First-principles data

| crystal | symmetry | system | functional | remark | result |
|---|---|---|---|---|---|
| reaction in which Br2 oxidizes the Si-Si bond of the silicon model cluster SiH2(SiH3)-SiH3 in water | - | one-step oxidation pathway at c_etchant = 1 M, model with 3 additional explicit H₂O | PBE0-D3(BJ)/SMD//B3LYP-D4 | this method missed its lab check; the change with temperature is unreliable; a lower path may exist | log10 of the Eyring rate per bond in s⁻¹ (80 °C, 1 mol/L of etchant) 2.4 |
| wurtzite ZnO(10-10) slab with 8.9 hydrogen atoms adsorbed per square nanometer of its initially bare face | - | in-plane supercell area: 1.34 nm2 | r²SCAN+rVV10 | from a provisional projection | mean ICOHP of the intact back bonds to Zn before the modification (surface O bonded to 1 H of the added atoms) -2.56 eV; mean ICOHP of the intact back bonds to Zn after the modification (surface O bonded to 1 H of the added atoms) -1.60 eV |
| Σ7 (0001) twist grain boundary in hcp Ru | - | - | r2SCAN | this method missed its lab check | grain boundary energy 1.159 J/m²; excess volume per area 0.14 Å |
| cation-codoped polar orthorhombic ZrO2 containing Mg (3.12% of cation sites) and Mo (3.12% of cation sites) | - | zero external stress, one Zr30MgMoO64 SQS supercell, one domain, index 1 for the long axis and 3 for the polar axis, pointing along P relative to fluorite | HSE06 | not checked against measurements | elastic constant C11 259 GPa; elastic constant C22 370 GPa; elastic constant C33 369 GPa; elastic constant C23 114 GPa; elastic constant C13 63 GPa; elastic constant C12 94 GPa |
| rutile GeO2 | P42/mnm | Si on Ge's site, with the pure elements as reservoirs | rev-vdW-DF2 with HSE06 band edges | not checked against measurements | formation energy with Fermi level in mid gap -3.19 eV; most stable charge with Fermi level in mid gap 0.00 e |
| thallium-doped germanium (Fd-3m) with a substitutional dopant concentration of 3.4×10²⁰ cm⁻³ (0.781 at.%) | - | neutral dopants in a periodic supercell, undoped r2SCAN lattice parameters, without SOC, CBM taken at L | r2SCAN | not checked against measurements | dopant scattering potential for holes (rms matrix element times cell volume, between states 0.48 Å⁻¹ apart and 0.28 eV from the band edge) 100 eV Å³ |
| interstitial H near the SiO2/Si0.75Ge0.25(110) interface, with Si0.75Ge0.25 strained to match Si | - | 0.6 Å deep in Si0.75Ge0.25 from interface 2, bonded to 2 Si in the +1 charge state and to 1 Si in the -1 state | HSE06 | one site in one model; this method missed its lab check; includes rebonding | mass-weighted displacement ΔQ between the charge states (+1/-1) 5.8 amu^½ Å |
| bare (101)-oriented anatase TiO2 surface | - | etch step *TiBr2 + HBr(g) → *TiBr2-Br + H (on 1 O) (HBr splitting its H-Br bond; once the site has reacted with 2 HBr), lateral cell size: 1.16 nm² | HSE06-D3(BJ)//r²SCAN+rVV10 | the reference surface relaxed to a lower form; the site starts with other ligands than the equation's | calculated gap of the thin slab with its surface states (before the step) 2.87 eV; highest occupied level of the slab (before the step, relative to vacuum) -8.05 eV; lowest unoccupied level of the slab (before the step, relative to vacuum) -5.17 eV |
| amorphous Al2O3 with a surface OH density of 7.2 nm⁻² | - | surface Al atom (bonded to 5 O, and to N of the adsorbate; 1.9 Å below the adsorbate-free surface's top heavy atom) beside intact adsorbed pyridine, at a coverage of 0.90/nm² | PBEsol ΔSCF on r²SCAN+rVV10 geometries | one small patch, and a learned potential made the glass; the surface is metastable, as it has a lower form; its calibration, in a metal, may not carry over | core-level Al 2p3/2 binding energy (from the vacuum level of the adsorbate-free surface, calibrated to one measured line) 79.38 eV |
| interstitial hydrogen in amorphous gallium zinc oxide (Ga:Zn = 2:1) | - | - | HSE06 (relaxed in HSE06) | a learned potential made the glass; not checked against measurements; the RPA puts such levels lower in energy | standard deviation over samples of the transition level (+1/-1, between each charge's most stable site, counting only the hydride at -1) 0.22 eV; standard deviation over samples of the transition level (+1/-1, between each charge's most stable site) 0.17 eV |
| gaseous CF2ICF2I | - | name: tetrafluoro-1,2-diiodoethane | ωB97X-D3(BJ) | - | C-I bond length 2.134 Å; C-F bond length 1.341 Å; C-C distance 1.548 Å |
| the gas-phase reaction Ir(MeCp)(CO)2 → Ir(MeCp)(CO) + CO | - | - | a collision-limit estimate on PBE0-D3(BJ) | not checked against measurements; a ground state's spin is unsure | log10 of an upper bound on the high-pressure rate constant in s⁻¹ (200 °C) -14.1; log10 of an upper bound on the high-pressure rate constant in s⁻¹ (300 °C) -8.4; log10 of an upper bound on the high-pressure rate constant in s⁻¹ (400 °C) -4.4 |
| gas-phase ion-pair formation e⁻ + tBu-amd → (CH3)2CNC(CH3)NC(CH3)3⁺ + CH3⁻ + e⁻ | - | parent molecule: the neutral radical of the N,N'-di-tert-butylacetamidinato ligand | B2GP-PLYP-D3(BJ)//ωB97X-D3(BJ) | not checked against measurements | thermochemical threshold energy at 0 K 8.26 eV |
| unsupported 5-cation-layer HfO2 (101) slab cleaved from the tetragonal P42/nmc phase | - | indexed with a = 3.6 Å, b = 3.6 Å, c = 5.2 Å, O adatoms in a peroxo configuration, 1 per 45 Å² cell on each face | one-shot HSE06 on r²SCAN+rVV10 orbitals and geometries | not checked against measurements; the k-mesh can miss a band edge | ionisation energy (mean of both faces) 7.77 eV; electron affinity (mean of both faces) 2.67 eV; calculated band gap (counting any surface states) 5.10 eV |
| isolated Rh adatom at an Sn-alloyed B-type step edge on Rh(111) (Sn in alternate edge sites) | - | - | transition-state theory on PBEsol | the same calculation in r2SCAN+rVV10 missed its lab check on barriers; the adatom is metastable, as it's lower once it enters or rearranges the surface; the added element's arrangement is assumed | rate per path of hopping along the step's foot (25 °C) 7.0 s⁻¹; rate per path of hopping along the step's foot (100 °C) 1400 s⁻¹; rate per path of hopping along the step's foot (250 °C) 570000 s⁻¹; rate per path of hopping along the step's foot (400 °C) 1.6e+07 s⁻¹ |
| CH3N(a) → CH3(a) + N(a) on the (110) face of CsCl-prototype RuSi terminated by both Ru and Si | - | - | optB88-vdW//rev-vdW-DF2 | not checked against measurements | reaction energy (each species adsorbed separately) 0.76 eV |